DFT results

With HSE06 on r2SCAN geometries, we obtain for Al substituting for Ga at an undissociated basal screw dislocation in hexagonal GaN [P6_3mc] (Burgers vector 1/3⟨11-20⟩, line along ⟨11-20⟩, core structure: shuffle set, in the middle of a six-membered ring, one defect per 12.7 Å of line) (remark: the same calculation in r2SCAN missed its lab check in Si; only the best place tried, as it's hardly bound or is repelled) an E_b to the dislocation (q = 0, E_b > 0 attractive) of -0.01 eV.
With HSE06 on r2SCAN geometries, we obtain for Bi_Si at the 90° Shockley partial in cubic Si [Fd-3m] (Burgers vector 1/6⟨112⟩, line along ⟨110⟩, glide plane (111), core structure: glide set, with the double-period reconstruction, one defect per 15.4 Å of line) (remark: the same calculation in r2SCAN missed its lab check) an E_b to the dislocation (q = +1, E_b > 0 attractive) of 0.46 eV.
With DFT (PBEsol), we obtain for substitutional Ag on the Ir site at the 1/2⟨110⟩ 60° dislocation in cubic Ir [Fm-3m] (1/2⟨110⟩(111) slip system, dislocation line along ⟨110⟩, one defect every 8.1 Å along the dislocation) (remark: the same calculation in r2SCAN missed its lab check in other metals) a defect–dislocation binding energy, positive for attraction of 0.81 eV.
Calculations on C_i at the 90° Si-core Shockley partial in the basal plane of hexagonal SiC [P6_3mc] (4H polytype, Burgers vector 1/3⟨1-100⟩, line along ⟨11-20⟩, glide plane (0001), core structure: glide set, with the double-period reconstruction, one defect per 12.3 Å of line) with HSE06 on r2SCAN geometries (remark: the same calculation in r2SCAN missed its lab check in Si; the core shifts or is rebuilt, so it depends on the defects' spacing) yield an E_b to the dislocation (E_b > 0 attractive), E_F − E_VBM = 0.6 eV of 3.65 eV and an E_b to the dislocation (E_b > 0 attractive), E_F − E_VBM = 2.91 eV of 4.14 eV.